Calculated properties

At the harmonic transition-state theory on RPBE//rev-vdW-DF2 level, the reaction Al(CH3)2* + MoO2Cl2* → Al(CH3)2Cl* + MoO2Cl* on Mo(111) (remark: a lower minimum lies just before the saddle) shows a log10 of the forward rate constant in s⁻¹ at 200 °C, per site at unit coverages of 11.3, a log10 of the forward rate constant in s⁻¹ at 300 °C, per site at unit coverages of 11.5 and a log10 of the forward rate constant in s⁻¹ at 400 °C, per site at unit coverages of 11.6.
According to harmonic transition-state theory on RPBE//rev-vdW-DF2, the elementary step CH2NH2* → CH2NH* + H* on the Si-terminated (011) surface of IrSi (axes b < a < c) has a log10(k1/s⁻¹), forward step, T = 200 °C of 4.0, a log10(k1/s⁻¹), forward step, T = 300 °C of 5.6, a log10(k1/s⁻¹), forward step, T = 400 °C of 6.7 and a base-10 logarithm of the per-site reverse rate constant in s⁻¹ at 300 °C and unit coverages of 6.0.